Cu1 Li4 Mg1 Pd4(010) surface [Cmmm], sites: 2 by RPA, on RPBE's structures (remark: relaxed again to a volume 9% larger than its try's) -> E_ads(H) from the RPA -0.32 eV, RPA adsorption energy of CO -0.29 eV, RPA adsorption energy of H relative to that of CO -0.03 eV